Simulation summary

GGA-PBE run on rhombohedral CoCu3 (R-3m, rhombohedral) finished: density = 8.905 g/cm³, mean distance to the nearest neighbour = 2.529 Å, lattice constant a = 2.529 Å, lattice constant c = 25.21 Å, mean distance from the Co site to its 12 nearest neighbours = 2.538 Å
GGA-PBEsol run on CoPd (Pmm2), spins alternating (010) planes finished: density = 10.79 g/cm³, mean distance to the nearest neighbour = 2.531 Å
GGA-PBE run on hexagonal lanthanum aluminium oxide (P63/mmc, hexagonal) finished: density = 5.157 g/cm³, mean distance to the nearest neighbour = 1.980 Å, lattice constant a = 3.741 Å, lattice constant c = 11.36 Å, shortest distance from Al to another atom = 1.777 Å; vs expt.: LaAlO3 (rhombohedral perovskite, R-3c): density = 6.51 g/cm³
GGA-PBEsol run on cubic zirconium monophosphide finished: density = 5.663 g/cm³, mean distance to the nearest neighbour = 2.617 Å, lattice constant a = 5.233 Å, mean distance from the P site to its 6 nearest neighbours = 2.617 Å; vs expt.: density = 5.43 g/cm³ (α, X-ray), a = 5.263 Å (α, NaCl type)
GGA-PBE run on MgZnMo2O8 (P2) finished: density = 5.024 g/cm³, mean distance to the nearest neighbour = 1.869 Å, lattice constant a = 4.737 Å, lattice constant b = 5.797 Å, lattice constant c = 4.929 Å, β of the conventional cell = 90.12 °
GGA-PBEsol run on zinc-blende FeN (F-43m), -1.6% uniaxial strain along [110] finished: density = 6.402 g/cm³, mean distance to the nearest neighbour = 1.803 Å, shortest distance from Fe to its first shell of neighbours = 1.803 Å, longest distance from Fe to its first shell of neighbours = 1.808 Å, mean transverse strain = 0.604 %
GGA-PBEsol run on IrCo2RuSi4 (Pm) finished: density = 8.709 g/cm³, mean distance to the nearest neighbour = 2.325 Å, lattice constant a = 5.481 Å, lattice constant b = 2.938 Å, lattice constant c = 6.200 Å, β of the conventional cell = 90.66 °
GGA-PBEsol run on cubic SrRuO3 (Pm-3m) finished: density = 6.572 g/cm³, mean distance to the nearest neighbour = 2.117 Å, lattice constant a = 3.911 Å, mean distance from the Ru site to its 6 nearest neighbours = 1.955 Å; vs expt.: SrRuO3 (orthorhombic, Pnma): density = 6.484 g/cm³
GGA-PBE run on trigonal Al2NP (P3m1, trigonal) finished: density = 2.690 g/cm³, mean distance to the nearest neighbour = 2.038 Å, lattice constant a = 3.487 Å, lattice constant c = 5.801 Å, mean distance from the Al site to its first shell of neighbours = 2.100 Å
DFT-LDA run on orthorhombic TaVSe5 (Pmma, orthorhombic) finished: density = 6.381 g/cm³, mean distance to the nearest neighbour = 2.403 Å, lattice constant a = 8.751 Å, lattice constant b = 4.830 Å, lattice constant c = 7.717 Å, mean distance from the Se site to its first shell of neighbours = 2.466 Å
DFT-LDA run on rhombohedral Ga3Al2Sb3As2 (R3m, rhombohedral) finished: density = 5.012 g/cm³, mean distance to the nearest neighbour = 2.525 Å, lattice constant a = 4.179 Å, lattice constant c = 51.15 Å, mean distance from the Sb site to its 4 nearest neighbours = 2.601 Å
GGA-PBEsol run on tetragonal InGe (I-4m2, tetragonal) finished: density = 7.048 g/cm³, mean distance to the nearest neighbour = 2.819 Å, lattice constant a = 5.436 Å, lattice constant c = 2.989 Å, mean distance from the In site to its 6 nearest neighbours = 2.876 Å
GGA-PBE run on tetragonal MoCo (P4/mmm, tetragonal) finished: density = 9.617 g/cm³, mean distance to the nearest neighbour = 2.540 Å, lattice constant a = 2.645 Å, lattice constant c = 11.47 Å, mean distance from the Co site to its first shell of neighbours = 2.588 Å
GGA-PBE run on tetragonal Nd2PdO4 (I4/mmm, tetragonal) finished: density = 7.566 g/cm³; vs expt.: density = 7.654 g/cm³ (X-ray density, X-ray powder diffraction)
GGA-PBE run on SrMgCl4 (R-3m) finished: density = 2.774 g/cm³, mean distance to the nearest neighbour = 2.709 Å, lattice constant a = 4.958 Å, lattice constant c = 21.40 Å, mean distance from the Cl site to its first shell of neighbours = 2.959 Å
GGA-PBEsol run on Pb3Hf2S7 (I4/mmm) finished: density = 6.901 g/cm³, mean distance to the nearest neighbour = 2.589 Å, lattice constant a = 4.901 Å, lattice constant c = 24.11 Å, mean distance from the Hf site to its 6 nearest neighbours = 2.465 Å
GGA-PBE run on cubic caesium magnesium fluoride (Pm-3m, cubic) finished: density = 4.642 g/cm³, mean distance to the nearest neighbour = 2.300 Å, lattice constant a = 4.247 Å, mean distance from the Cs site to its 12 nearest neighbours = 3.003 Å
GGA-PBE run on tetragonal Cu2InGaTe4 (I-4, tetragonal) finished: density = 5.730 g/cm³, mean distance to the nearest neighbour = 2.642 Å, lattice constant a = 6.194 Å, lattice constant c = 12.42 Å, mean distance from the Te site to its 4 nearest neighbours = 2.688 Å
GGA-PBE run on HfSnO4 (P-4m2) finished: density = 8.565 g/cm³, mean distance to the nearest neighbour = 2.051 Å, lattice constant a = 3.597 Å, lattice constant c = 5.413 Å, mean distance from the Sn site to its 4 nearest neighbours = 2.060 Å
r²SCAN run on monoclinic Hf3NbO8 (P2/m, monoclinic) finished: density = 8.519 g/cm³, mean distance to the nearest neighbour = 2.055 Å, lattice constant a = 4.833 Å, lattice constant b = 3.165 Å, lattice constant c = 9.638 Å, β of the conventional cell = 90.52 °
GGA-PBEsol run on rhombohedral HfWCAl (R3m, rhombohedral) finished: density = 11.39 g/cm³, mean distance to the nearest neighbour = 2.312 Å, lattice constant a = 3.107 Å, lattice constant c = 21.00 Å, mean distance from the Al site to its 6 nearest neighbours = 2.910 Å
r²SCAN run on orthorhombic CsPbBr2I (Amm2, orthorhombic) finished: density = 4.649 g/cm³, mean distance to the nearest neighbour = 3.249 Å, lattice constant a = 6.345 Å, lattice constant b = 8.406 Å, lattice constant c = 8.396 Å, mean distance from the Pb site to its 2 nearest neighbours = 2.970 Å
GGA-PBEsol run on tetragonal Zr2PtAg (P4/mmm, tetragonal) finished: density = 10.70 g/cm³, mean distance to the nearest neighbour = 2.881 Å, lattice constant a = 3.341 Å, lattice constant c = 6.747 Å, mean distance from the Ag site to its 8 nearest neighbours = 2.949 Å
GGA-PBE run on zinc-blende gallium monoarsenide (F-43m, cubic), -1% biaxial strain in the (001) plane finished: density = 5.064 g/cm³, mean distance to the nearest neighbour = 2.488 Å, shortest distance from As to its first shell of neighbours = 2.488 Å, longest distance from As to its first shell of neighbours = 2.488 Å, strain normal to the (001) plane = 0.870 %; vs expt.: unstrained GaAs (zincblende, F-43m): density = 5.316 g/cm³ (300 K)